formula & symmetry & functional & result \\
\hline
stannite-type Cu2MnSnS4 & - & DFT (r2SCAN) & V_zz(Cu) -0.71 ×10²¹ V/m²; Cu-site field-gradient asymmetry parameter 0.03; abs(C_Q) for Cu 3.79 MHz; highest NQR transition frequency for Cu 1.89 MHz; V_zz(Mn) 0.88 ×10²¹ V/m²; Mn-site field-gradient asymmetry parameter 0.02 \\
trigonal KScPuBr6 & P-31c & r²SCAN+U & V_zz(K) -0.28 ×10²¹ V/m²; K-site field-gradient asymmetry parameter 0.01; abs(C_Q) for K 0.415 MHz; highest NQR transition frequency for K 0.207 MHz; V_zz(Sc) 1.28 ×10²¹ V/m²; Sc-site field-gradient asymmetry parameter 0.91 \\
triclinic Pd8BiAs2 & P-1 & DFT (r2SCAN) & V_zz(Bi) 32.4 ×10²¹ V/m²; Bi-site field-gradient asymmetry parameter 0.68; abs(C_Q) for Bi 331 MHz; highest NQR transition frequency for Bi 53.0 MHz; V_zz(As) -5.03 ×10²¹ V/m²; As-site field-gradient asymmetry parameter 0.14 \\
monoclinic C12H12CdI2N2 & C2/c & r²SCAN+rVV10 & V_zz(I) -22.7 ×10²¹ V/m²; I-site field-gradient asymmetry parameter 0.90; abs(C_Q) for I 378 MHz; highest NQR transition frequency for I 102 MHz \\
orthorhombic C15HClF10N2O2 & Cmc21 & r²SCAN+rVV10 & V_zz(Cl) 36.7 ×10²¹ V/m²; Cl-site field-gradient asymmetry parameter 0.06; abs(C_Q) for Cl 72.5 MHz; highest NQR transition frequency for Cl 36.3 MHz \\
monoclinic CaCeI6 & C2/c & r²SCAN+rVV10 & V_zz(Ca) 0.172 ×10²¹ V/m²; Ca-site field-gradient asymmetry parameter 0.74; abs(C_Q) for Ca 0.170 MHz; highest NQR transition frequency for Ca 0.034 MHz; V_zz(Ce) 0.47 ×10²¹ V/m²; Ce-site field-gradient asymmetry parameter 0.08 \\
trigonal TlCaAcCl6 & P-31c & r²SCAN+rVV10 & V_zz(Tl) 2.96 ×10²¹ V/m²; Tl-site field-gradient asymmetry parameter 0.00; V_zz(Ca) 0.33 ×10²¹ V/m²; Ca-site field-gradient asymmetry parameter 0.00; abs(C_Q) for Ca 0.328 MHz; highest NQR transition frequency for Ca 0.070 MHz \\
cubic Pr3Sn & Pm-3m & DFT (r2SCAN) & V_zz(Sn) 0.00 ×10²¹ V/m² \\
tetragonal LaRu2GeP & I4mm & DFT (r2SCAN) & V_zz(La) -11.1 ×10²¹ V/m²; La-site field-gradient asymmetry parameter 0.00; abs(C_Q) for La 55.4 MHz; highest NQR transition frequency for La 11.9 MHz; V_zz(Ru) 2.55 ×10²¹ V/m²; Ru-site field-gradient asymmetry parameter 0.66 \\
Y3GaC3 & Pmma & DFT (r2SCAN) & V_zz(Ga) -10.5 ×10²¹ V/m²; Ga-site field-gradient asymmetry parameter 0.07; abs(C_Q) for Ga 43.6 MHz; highest NQR transition frequency for Ga 21.8 MHz \\
TlAgI2 & I4/mcm & r²SCAN+rVV10 & V_zz(Tl) 2.05 ×10²¹ V/m²; Tl-site field-gradient asymmetry parameter 0.00; V_zz(Ag) -3.10 ×10²¹ V/m²; Ag-site field-gradient asymmetry parameter 0.00; V_zz(I) 9.40 ×10²¹ V/m²; I-site field-gradient asymmetry parameter 0.44 \\
triclinic C14H13N4O6V & P-1 & r²SCAN+rVV10 & V_zz(V) -4.59 ×10²¹ V/m²; V-site field-gradient asymmetry parameter 0.46; abs(C_Q) for V 5.77 MHz; highest NQR transition frequency for V 1.21 MHz \\